First-principles data

Boltzmann equation in r2SCAN predicts that LaYO₄ in Cm, monoclinic has a share of the lattice thermal conductivity that is tunnelling between modes at 300 K by the Boltzmann equation in r2SCAN of 2.13 %, a ratio of the best direction's lattice thermal conductivity to the worst's at 300 K by the Boltzmann equation in r2SCAN of 1.36, a lattice thermal conductivity in its worst direction at 300 K by the Boltzmann equation in r2SCAN of 6.88 W/(m K), a mean width of the phonons, as a share of their frequency, in r2SCAN at 300 K of 1.9 % and a mean lattice thermal conductivity in r2SCAN at 300 K of 8.47 W/(m K).
r2SCAN's bands fitted to HSE06's (with spin-orbit coupling) predicts that Te₈S in C2, monoclinic (temperature: 300, bands: hse06, carriers: electrons, doping: 19) has a band gap of the bands used, in HSE06 with spin-orbit coupling of 0.67 eV.
PBEsol gives ZnGeN₂ in Pmc2₁, orthorhombic (temperature: 300, grain: 20) a lattice thermal conductivity in its best direction at 300 K by the Boltzmann equation in PBEsol of 83.43 W/(m K), a mean lattice thermal conductivity with one isotope of each element at 300 K by the Boltzmann equation in PBEsol of 81.07 W/(m K), a share of the heat-carrying phonons' scattering that is by four-phonon collisions at 300 K by the Boltzmann equation in PBEsol of 4.3 %, a free path beyond which half of the heat is carried at 300 K by the Boltzmann equation in PBEsol of 447.9 nm, a lattice thermal conductivity along a at 300 K by the Boltzmann equation in PBEsol of 83.43 W/(m K) and a lattice thermal conductivity along b at 300 K by the Boltzmann equation in PBEsol of 60.92 W/(m K).
r2SCAN+U predicts that strontium iron oxide (SrFeO₄) in I4₁/a, tetragonal has a net moment of 0.0 μB per atom.